Computed values

formula  symmetry  case  method  remark  result
Sr4Cu3AgZn2  No. 8  -  BEEF-vdW  -  formation energy per atom -0.19 eV per atom
Ti2TaNbC2  No. 156  -  r²SCAN+SOC  -  electronic DOS in a window of about ±0.4 eV centered on the Fermi energy 0.664 states/eV per atom
NaCr5Se8  No. 12  neutral Se monovacancy (V_Se) (site 4 of 4), calculated in a cell of 28 atoms  GGA-PBEsol  doubtful: it relaxed to a cell whose proportions differ from the given one's by over 8%  theoretical energy gap between occupied and unoccupied states 0.000 eV
Mn3Fe4  No. 139  -  r²SCAN+rVV10  doubtful: it includes the strain energy of another functional's geometry  formation energy per atom 0.19 eV per atom